Calculated properties

r²SCAN-D4//ωB97X-D3(BJ) predicts that the gas-phase silylation Al(CH3)2Cl + Si2H6 → Al(SiH3)(CH3)Cl + SiH3CH3 (remark: not checked against measurements) has a ΔH of reaction at 298 K of 6.2 kJ/mol.
LAK gives Heusler Ni2CuSb (r²SCAN geometry) (remark: the lattice has imaginary phonons at 295 K in one or more functionals) a specific Sharvin conductance, (001) plane of 1.01 ×10¹⁵ S/m², a specific Sharvin conductance, (110) plane of 0.976 ×10¹⁵ S/m² and a specific Sharvin conductance, (111) plane of 0.991 ×10¹⁵ S/m².
GGA-PBEsol predicts that the band of the Si-H stretch of SiH bonded to three Si (4 modes per cell) at the reacting site before the step Si-H* + RuCp2 → Si-Ru(C5H5)* + CpH on H-passivated Si(100)-2×1 surface made up of H–Si–Si–H dimers (1.2 nm² supercell) has an ω_harm (intensity-weighted mean) of 2096 cm^-1.
transition-state theory on RPBE//r²SCAN+rVV10 gives the reaction Ge (second layer) + Si (top layer) → Ge (top layer) + Si (second layer) (direct exchange between the top two layers; the two bonded atoms swap places directly, with no adatom or vacancy to help) on H-covered Si(001)-2×1, strained by +1.5% in its plane (2.44 nm² cell) (remark: not checked against measurements; a bare dimer is flat rather than buckled in some state; on this stretched face a flat dimer may be lower) a lg(k/s⁻¹) at 400 °C of -11.5, a lg(k/s⁻¹) at 600 °C of -5.5, a lg(k/s⁻¹) at 800 °C of -1.7 and a lg(k/s⁻¹) at 1000 °C of 0.9.
r²SCAN gives germanium interstitial in amorphous Si3N4 (charge state +4, averaged over the lowest-energy site in each cell) (remark: a learned potential made the glass; the guest binds to a flaw of the glass in some cells) a Bader partial charge of germanium of 2.10 e and a net magnetic moment (spin) of 0 μB.
rev-vdW-DF2 predicts that CH2N adsorbed on Si-terminated ZrSi2(021) (axes c < a < b) has a d(C_ads–Zr_surf), shortest of 2.53 Å, a d(N_ads–Si_surf), shortest of 1.79 Å, a d(N_ads–Zr_surf), shortest of 2.29 Å, a longest carbon-hydrogen bond length in the adsorbate of 1.10 Å and a r(C–N) within the adsorbate of 1.37 Å.
ωB97M-V//ωB97X-D3(BJ) predicts that the gas-phase dissociation Ru(EtCp)Et(CO)2 → RuEt(CO)2 + EtCp (remark: not checked against measurements) has a dissociation energy at 0 K of 3.75 eV.
PBEsol on HSE06 geometries gives Hf-site In in monoclinic HfO2 (charge 0, spin 1/2, about C1 symmetry, nucleus: O with 3 Hf at 2.09 to 2.15 Å and 1 O at 2.33 Å, 2.33 Å from the atom with the most spin) (remark: a lower, rearranged state exists) a ¹⁷O isotropic hyperfine coupling constant of -28.7 MHz, an anisotropic ¹⁷O hyperfine coupling constant b (A∥ = a + 2b) of -46.2 MHz, an oxygen-17 quadrupole coupling constant (QCC) of -4.40 MHz and a ∫(ρ↑ − ρ↓) dV over the atom's Voronoi cell of 0.298 electrons.
B2GP-PLYP-D3(BJ)//ωB97X-D3(BJ) gives F atom loss from gaseous RuF3 to form RuF2 (remark: not checked against measurements) a dissociation energy at 0 K of 3.11 eV.
HSE06//r²SCAN+rVV10 predicts that TiO2(101) (anatase, initially bare) after HF adsorption to a surface coverage of 5.2 per square nanometer (surface unit cell of 1.16 nm²) has an E_v of the slab relative to E_vac of -8.67 eV and a conduction band minimum of the slab relative to vacuum of -4.80 eV.
r²SCAN gives a Zn atom (bonded to 5 O; 3.15 Å from the defect) at an O vacancy (charge +2; the missing O was bonded to 3 In and 1 Zn; nearest metals In at 2.1 Å, In at 2.4 Å, Zn at 2.5 Å, In at 2.8 Å and Zn at 3.1 Å) in amorphous In-Ga-Zn oxide (In:Ga:Zn = 2:1:1) (remark: such values missed their lab check; a learned potential made the glass; includes a lasting rearrangement of the glass; the sign means little, as η is near 1) a ⁶⁷Zn quadrupole coupling constant (C_Q) of -22.9 MHz and an EFG tensor asymmetry of 0.98.
r²SCAN+rVV10//rev-vdW-DF2 gives the (10-12) surface of TaSi2 [P6422] (outer planes as cut: TaSi/Ta/TaSi/Si at depths of 0.0/0.5/0.9/1.3 Å) (remark: not checked against measurements) a γ_surf (at mid-range chemical potentials) of 3.31 J/m^2.
ωB97M-V/SMD//B3LYP-D4 predicts that the aqueous cleavage of the Si-C bond of Si(CH2SiH3)2(OH)-CH2SiH3 (a cluster model of SiC or SiCO) by F⁻ (3 further explicit waters, etchant at 1 mol/L, associative path) (remark: this method missed its lab check) has an overall free-energy barrier ΔG‡ (25 °C, largest climb from the reactants or any earlier minimum) of 145.2 kJ/mol, a log10 k (Eyring, per bond, k in s⁻¹, 25 °C, 1 M etchant) of -12.6 and a log10 of the dilute-limit bimolecular TST rate constant per bond in M⁻¹ s⁻¹ at 25 °C of -12.6.
ωB97X-D3(BJ) predicts that the gas-phase reaction Mo(cyclo[CH2CHCHCHCHCHCH])(CO)2 + B(OH)(OSiH3)2 → MoH(cyclo[CH2CHCHCHCHCHCH])(OB(OSiH3)2)(CO)2 (second reactant: a molecular model of boron's hydroxyl; surface modeled: silica) has a Hirshfeld atomic charge q(Mo) in the product of 0.43 e.
HSE06 on r²SCAN geometries predicts that an O atom (bonded to 3 In and 1 Zn; 3.39 Å from the defect) at an O vacancy holding one H (charge -1; as H on metal; the missing O was bonded to 3 In and 1 Zn; nearest metals In at 1.9 Å, In at 2.2 Å, In at 2.2 Å, In at 2.4 Å and Zn at 2.9 Å) in amorphous 4:2:3 indium-gallium-zinc oxide (remark: such values missed their lab check; a learned potential made the glass; it may ionize in a larger cell; metals trap two of the electrons, and in HSE06 such forms are almost never as stable as charge +1) has a ¹⁷O quadrupolar coupling constant C_Q of 0.79 MHz.
binary-encounter-Bethe (BEB) theory on Hartree-Fock orbitals with an ωB97M-V threshold predicts that gaseous GaMe(NiPr2) (name: (diisopropylamido)(methyl)gallium) (remark: not checked against measurements) has a Maxwellian electron-impact ionization rate coefficient at T_e = 2 eV of 8.9e-16 m³/s, a Maxwellian electron-impact ionization rate coefficient at T_e = 3 eV of 5.5e-15 m³/s, a Maxwellian electron-impact ionization rate coefficient at T_e = 5 eV of 3.2e-14 m³/s and a Maxwellian electron-impact ionization rate coefficient at T_e = 10 eV of 1.6e-13 m³/s.